Simulation summary

Formula & Symmetry & Functional & Result \\
\hline
orthorhombic Ca₃Co₂Ga₇ intermetallic & Cmmm & r2SCAN meta-GGA & volume 19.1 Å³ per atom \\
orthorhombic Ce₂Rh₃Si₅ (cerium rhodium silicide) & Ibam & r2SCAN meta-GGA & electrons per atom (filled shells, Ce 5d) 2.5; band centre from the Fermi level (filled shells, Ce 5d) -2.93 eV; electrons per atom (filled shells, Ce 4f) 1.1; band centre from the Fermi level (filled shells, Ce 4f) -0.55 eV; electrons per atom (filled shells, Rh 4d) 8.3; band centre from the Fermi level (filled shells, Rh 4d) -3.29 eV \\